Simulation summary

- Co5 Ta1 [Cmmm]: r²SCAN lattice parameter along the a axis 3.560 Å, b-axis length 10.99 Å, lattice parameter c 3.575 Å, ρ 11.29 g cm⁻³, average nearest-neighbour interatomic distance 2.457 Å, minimum interatomic distance 2.419 Å
- NaBeP [P4/nmm]: sX-LDA calculated VBM–CBM gap 1.80 eV
- cubic double perovskite Sr2AlTaO6, substitutional As on the O site (As_O), sublattice concentration 1/24: TPSS (remark: doubtful: it includes the strain energy of another functional's geometry) ΔE_sub 9.54 eV
- Hf2Mo2C3 [C2/m]: r²SCAN density of states within about 0.2 eV of the Fermi energy 0.400 states/eV per atom
- C1 Nb2 S1 Se1, 2D sheet: r²SCAN (remark: doubtful) WF 5.16 eV
- Sr2CuO2At [R-3m], Ni substituting for Cu, 1 in 4: RS-DDH (remark: doubtful) calculated largest energy gap near the Fermi level 3.125 eV
- K2MnI5 [I4mm], (100) surface, 4.2 Å film: vdW-DF electron affinity 5.24 eV
- Mn1 N2 Ni1 [I-42d], substitutional Mg on the Ni site (Mg_Ni), sublattice concentration 1/8: HSE06 (remark: doubtful: the cells may differ in a second way, such as a distortion that only some of them made, so their differences needn't come from the stated change) density of states within about 0.4 eV of the Fermi energy 0.406 states/eV per atom
- Ag2 Cu3 Pt1 [R3m]: EAM (force field) (remark: without LO-TO splitting) highest optical phonon frequency at Γ 241 cm-1
- Au3 Pt5 Ti1 [Imm2]: HSE06 average volume per atom 15.8 Å³/atom
- CoCu3Sn6 [P21/c], (001) surface, 18.2 Å film: optPBE-vdW density of states within about 0.2 eV of the Fermi energy 0.478 states/eV per atom
- Hf2PtAu, (001) film, about 13 Å thick (on the ordered crystal's own axes), with Zr for the outermost Hf: r²SCAN density of states within about 0.2 eV of the Fermi energy 0.586 states/eV per atom
- Ba2 S8 Sn3 [C2/m], substitutional Se on the S site (Se_S) (site 2 of 3), sublattice concentration 1/16: PBEsol ΔE_sub 0.18 eV
- (100)-oriented As2 Ba1 Mg1 Sr1 surface [Cmc2_1], 9.0-Å-thick slab: HSE06 E_vac − E_VBM 3.73 eV
- Zr13V2Ni12Al3 [Pm], far pair: PBEsol closest separation of the V atom pair 5.651 Å
- Ag1 Cs2 Cu1 O2 [Fmmm]: LDA average volume per atom 23.9 Å³/atom